Simulation summary

[GGA-PBE] (10-10) Al3NbTi2 surface [P-3m1, no. 164], 3.9 Å slab: near-Fermi-level density of states (DOS, window half-width ≈ 0.2 eV) = 1.047 states/eV per atom
[GGA-PBEsol] SnGe2O6 [C2, no. 5] (remark: doubtful): directionally averaged hole effective mass (harmonic mean) = 5.259 m0
[GGA-PBE] RuCoSi2 [P21], (001) surface, 13.7 Å film: near-Fermi-level density of states (DOS, window half-width ≈ 0.2 eV) = 0.466 states/eV per atom, spin polarisation near the Fermi level = -5.73 %, maximum site-projected spin moment = 0.665 μB
[GGA-PBEsol] ZnMgTe2 [P-4m2, no. 115], Ag_Zn center, 1/8 substitution: cell parameter a = 4.414 Å, length of lattice vector c = 6.313 Å, mean dopant-site bond length (CN = 4) = 2.739 Å, relative change in mean atomic volume = 0.474 %